First-principles data

Crystal & System & Functional & Remark & Energy relative to the polar orthorhombic Pca2_1 phase [meV per formula unit] \\
\hline
ZrO$_2$:Zn,W (3.12 and 3.12 cat%, respectively) in the monoclinic P21/c phase & fully relaxed, single Zr$_{30}$ZnWO$_{64}$ SQS & r2SCAN+rVV10 & not checked against measurements & -31.3 \\
non-polar orthorhombic (Pbcn) Hf0.5Zr0.5O2 with Sr on 6.25% of the cation sites and Nb on 12.5% of the cation sites & stress-free, one quasi-random Hf13Zr13Nb4Sr2O64 cell & DFT-r2SCAN & not checked against measurements & 13.8 \\
antipolar orthorhombic (Pbca) ZrO2 with N on 3.12% of the anion sites and H on 3.12% of the anion sites & Zr$_{32}$O$_{60}$N$_2$H$_2$ supercell, zero stress & HSE06 on r2SCAN+rVV10 geometries & not checked against measurements & -6.0 \\
tetragonal (P42/nmc) ZrO2 with Ba on 6.25% of the cation sites and Ta on 12.5% of the cation sites & stress-free, one quasi-random Zr26Ta4Ba2O64 cell & r2SCAN+rVV10 & this method missed its lab check; the tetragonal cell is distorted, and is tetragonal only on average & -15.9 \\
monoclinic (P21/c) HfO$_2$ with Y on 12.5% and Ti on 6.25% of cation sites and compensating vacancies on 3.12% of O sites & fully relaxed, single Hf$_{26}$Y$_4$Ti$_2$O$_{62}$ SQS & DFT (LDA) & not checked against measurements; the polar phase is strongly distorted & -23.2 \\
Hf$_{0.5}$Zr$_{0.5}$O$_2$ in the orthorhombic Pbcn structure with 12.5% Sc and 6.25% W substitution on the cation sublattice & fully relaxed, single Hf$_{13}$Zr$_{13}$Sc$_4$W$_2$O$_{64}$ SQS & r2SCAN+rVV10 & not checked against measurements & 49.6 \\
monoclinic (P21/c) HfO2 with Y on 6.25% of the cation sites and H on 3.12% of the anion sites & stress-free, one quasi-random Hf30Y2O62H2 cell & DFT-r2SCAN & not checked against measurements & -53.5 \\
antipolar Pbca HfO$_2$ co-doped with 6.25% Al on the cation sublattice and 3.12% H on the anion sublattice & fully relaxed, single Hf$_{30}$Al$_2$O$_{62}$H$_2$ SQS & DFT (LDA) & not checked against measurements & -3.7 \\
monoclinic (P21/c) ZrO2 with Mg on 6.25% of the cation sites and W on 6.25% of the cation sites & stress-free, one quasi-random Zr28Mg2W2O64 cell & HSE06 on r2SCAN+rVV10 geometries & not checked against measurements & -54.8 \\
antipolar Pbca Hf$_{0.5}$Zr$_{0.5}$O$_2$ co-doped with 3.12% La on the cation sublattice and 1.56% H on the anion sublattice & fully relaxed, single Zr$_{16}$Hf$_{15}$LaO$_{63}$H SQS & DFT (LDA) & not checked against measurements & -12.0 \\
centrosymmetric tetragonal P42/nmc ZrO$_2$ with S on 1.56% of the anion positions & Zr$_{32}$O$_{63}$S supercell, zero stress & r2SCAN+rVV10 & this method missed its lab check & 41.5 \\
Sc+P co-substituted HfO$_2$ with the tetragonal P42/nmc structure (cation-site fractions: 3.12% Sc, 3.12% P) & fully relaxed, single Hf$_{30}$ScPO$_{64}$ SQS & DFT-r2SCAN & the same calculation in r2SCAN+rVV10 missed its lab check & 0.2 \\